HSE predicts that the (10-10) surface of RbKNaSb (P-3m1) (9.7 Å film) has a calculated minimum vertical band gap of 0.425 eV.
HSE12s gives the (100) face of ordered AgTe₀.₅S₀.₅ (Cmc2₁, #36) (8.9 Å film) a calculated minimum vertical band gap of 1.615 eV.
HSE predicts that the (112̄0) face of Be₂MgP₂ (P3̄m1, #164) (10.9 Å film) has a calculated minimum vertical band gap of 1.802 eV.
HSE gives the (112̄0) face of Hg₃Cd₂S₂Te₃ (R3m, #160) (8.8 Å film) a calculated minimum vertical band gap of 1.652 eV.
vdW-DF2 predicts that the (10-11) surface of BaCa2P2 (P-3m1) (10.8 Å film) has a calculated minimum vertical band gap of 1.462 eV.
HSE predicts that the (010) face of double perovskite NbScSr₂O₆ (P2₁/c, #14) (5.7 Å film) has a calculated minimum vertical band gap of 4.569 eV.
HISS gives the (010) face of AlCuSSe (Cc, #9) (7.6 Å film) a calculated minimum vertical band gap of 3.529 eV.
HSE06+D3 gives a free-standing 2D crystal of ordered ZrSe₁.₅Te₀.₅ (Cc, #9) (2 layers) a calculated minimum vertical band gap of 0.678 eV.